Computed values

Q: What does r²SCAN give for rhombohedral GaPt₃Ca₂ [R3̄m]?
A: The mean net atomic charge of Ca from Bader analysis is 1.38 e, the mean net atomic charge of Pt from Bader analysis is -1.05 e and the mean net atomic charge of Ga from Bader analysis is 0.39 e.

Task: estimate the r²SCAN+rVV10 result for cubic La₄Se₃S [Pm3̄m].
Answer: distance between the nearest lanthanum and sulfur atoms 3.02 Å and distance between the nearest lanthanum and selenium atoms 3.02 Å

Task: estimate the r²SCAN+rVV10 result for C14H12N2NiO4 [P21/c].
Answer: mean net atomic charge of N from Bader analysis -0.69 e, mean net atomic charge of H from Bader analysis 0.16 e, mean net atomic charge of Ni from Bader analysis 1.07 e, mean net atomic charge of C from Bader analysis 0.17 e and mean net atomic charge of O from Bader analysis -0.97 e

Q: What does r²SCAN give for monoclinic ReKF₅ [C2/c]?
A: The main component Vzz of the EFG tensor at K is -1.15 ×10²¹ V/m², the asymmetry parameter η of the K EFG tensor is 0.16, the abs(CQ) for K is 1.68 MHz, the highest zero-field quadrupole resonance frequency of the K nuclei is 0.845 MHz, the main component Vzz of the EFG tensor at Re is 40.0 ×10²¹ V/m² and the asymmetry parameter η of the Re EFG tensor is 0.29.

Task: estimate the r²SCAN result for HfCo2RuB [P4/mmm].
Answer: ε″ (interband, 0.5 eV) 22, ε″ (interband, 0.75 eV) 19, ε″ (interband, 1 eV) 22, ε″ (interband, 1.25 eV) 19, ε″ (interband, 1.5 eV) 19 and ε″ (interband, 2 eV) 21

Task: estimate the r²SCAN result for rhombohedral SnCaS₃ [R3̄].
Answer: me* 1.20 m_e

Q: What does HSE give for monoclinic TcIrLi₄O₆ [C2]?
A: The calculated minimum direct band gap is 1.93 eV.

Task: estimate the r²SCAN + SOC result for monoclinic SnLiF₅ [C2/c].
Answer: r²SCAN bandgap including SOC 5.79 eV

Task: estimate the r²SCAN result for tetragonal Bi₂CmO₄Cl [P4/mmm].
Answer: in-plane electron effective mass m*ab 0.25 m_e and electron effective mass me* along the c direction 0.51 m_e

Q: What does r²SCAN give for tetragonal Bi₂Pt₇MgP₂ [I4/mmm]?
A: The distance between the nearest platinum and phosphorus atoms is 2.29 Å, the distance between the nearest magnesium and platinum atoms is 2.79 Å and the distance between the nearest platinum and bismuth atoms is 2.83 Å.

Q: What does r²SCAN give for orthorhombic ZnTl₂KF₅ [Immm]?
A: The energy spacing of the two uppermost valence bands is 0.14 eV.

Q: What does r²SCAN give for monoclinic Co₂Zr₄AsP [Pm]?
A: The largest spin magnetic moment in an atom-centered sphere is 1.13 Bohr magnetons.

Task: estimate the r²SCAN result for monoclinic Au₂PdSr₂Ba₂ [C2/m].
Answer: ε″ (interband, 0.5 eV) 41, ε″ (interband, 0.75 eV) 32, ε″ (interband, 1 eV) 24, ε″ (interband, 1.25 eV) 18, ε″ (interband, 1.5 eV) 12 and ε″ (interband, 2 eV) 8.3

Q: What does HSE give for ZnRuSbO6 [P42nm]?
A: The calculated minimum direct band gap is 1.91 eV.

Task: estimate the r²SCAN result for trigonal RbAsP₂O₈ [P3̄].
Answer: main component Vzz of the EFG tensor at Rb 4.78 ×10²¹ V/m², asymmetry parameter η of the Rb EFG tensor 0.00, abs(CQ) for Rb 15.4 MHz, highest zero-field quadrupole resonance frequency of the Rb nuclei 7.71 MHz, main component Vzz of the EFG tensor at As 0.45 ×10²¹ V/m² and asymmetry parameter η of the As EFG tensor 0.00

Task: estimate the r²SCAN result for monoclinic Sc₅CaSe₆ [C2/m].
Answer: electron occupation of the 3d subshell per scandium atom 2.0, band center ε_3d − EF of occupied Sc states -3.20 eV, electron occupation of the 4p subshell per selenium atom 4.9 and band center ε_4p − EF of occupied Se states -5.14 eV